Computed values

At the transition-state theory on ωB97M(2)//PBE0-D3(BJ) with Lindemann falloff level, the gas-phase reaction SiH2Cl2 → SiCl2 + H2 (remark: the same calculation in ωB97M-V missed its lab check on main-group rates) shows a log10 of the rate constant in s⁻¹ at 300 °C in 100 Pa of N2 of -15.7.
According to optB88-vdW//r2SCAN+rVV10, the reaction [C2H5O]* + MoCl5 → Cl* + [C2H5O]MoCl4 at a full inhibitor layer of ethanol (bound by EtOH + OH* → C2H5O* + H2O; 5.9 per nm²) on amorphous HfO2 with 6.7 OH per nm² (1.19 nm² cell) (remark: not checked against measurements; one patch of a glass that a learned potential made) has an E(adsorbed products) − E(separated reactants) of -1.49 eV and an overall reaction energy, separated reactants to separated products of -0.48 eV.
According to r2SCAN, an O atom (neighbours In at 2.06 Å (which has 4 O), In at 2.16 Å (5 O), Zn at 2.16 Å (4 O), In at 2.34 Å (6 O); 2.42 Å from the defect) at an O vacancy (charge +2; the missing O was bonded to 2 In and 2 Zn; nearest metals Zn at 1.9 Å, Zn at 2.3 Å, In at 2.3 Å, In at 3.0 Å and Zn at 3.3 Å) in amorphous InGaZnO4 of low density (4.75 g/cm³) (remark: such values missed their lab check; a learned potential made the glass; the structure isn't a minimum in HSE06; includes a lasting rearrangement of the glass) has a ¹⁷O NMR quadrupolar coupling parameter C_Q of 1.95 MHz and a quadrupolar asymmetry of 0.56.
At the r2SCAN+rVV10 level, the reaction O-SiMe3* + Al2Me6 → O-Al2Me5* + SiMe4 (inhibitor's displacement; following O-H* + SiMe3(NMe2) → O-SiMe3* + HNMe2; the grafted Si is bonded to one O of the surface) on α-Al2O3(0001), hydroxylated, 15.3 bridging OH groups/nm² (lateral cell area of 1.37 nm²) (remark: other bonds change too) shows a change in zero-point energy from the separated reactants to the separated products of 0.01 eV.
According to PBEsol ΔSCF on r2SCAN+rVV10 geometries, an O atom (in C5MoO5; bonded to C; O-C 1.14 Å) of reacted Mo(CO)6 (split into C5MoO5 (on Si) and CO (on Si)) on clean Si(100)-p(2×2) with buckled dimers (surface coverage 0.85 nm⁻²) (remark: not checked against measurements; other products may be lower; less sure, as electrons probably drifted into a level that the hole pulls down) has a core-level O 1s binding-energy shift (relative to O bonded to C in gaseous hexacarbonylmolybdenum) of -1.23 eV.
At the PBE0-D3(BJ)//ωB97X-D3(BJ) level, electron-impact production of H⁺ from gaseous PdH with neutral Pd and 2 free electrons in the final state (remark: not checked against measurements) shows a thermochemical threshold at 0 K of 15.94 eV.
At the r2SCAN+rVV10 level, the reaction [C6H5N]H* + Ru(dmpd)2 → [C6H5N]Ru(dmpd)* + Hdmpd (Ru(dmpd)2 = bis(2,4-dimethylpentadienyl)ruthenium) at a full inhibitor layer of aniline (bound by aniline → C6H6N* + ½ H2; 1.9 per nm²) on pristine Ru(0001) (slab cell with a surface area of 1.57 nm²) (remark: a spectator ligand has slipped on or left its metal) shows a Bader net atomic charge of the reacting N at the saddle point of -1.16 e, a Bader net atomic charge of the reacting H at the saddle point of 0.28 e, a Bader net atomic charge of the reacting Ru at the saddle point of 0.85 e and a Bader net atomic charge of the reacting C at the saddle point of -0.24 e.
According to r2SCAN+rVV10, free-standing h-BN monolayer with one B vacancy and one Al adatom, at 2% biaxial tensile strain (activated state for permeation through the membrane) (remark: the saddle is unconfirmed) has a vertical distance from the sheet midplane of 0.00 Å, a net atomic charge of Al from Bader analysis of 2.48 e, a Hirshfeld atomic spin moment, Al of 0.00 Bohr magnetons, a net magnetic moment (spin) of 0 Bohr magnetons, a nearest-neighbour Al–N distance of 1.71 Å and a structural deformation energy of the sheet of 0.47 eV.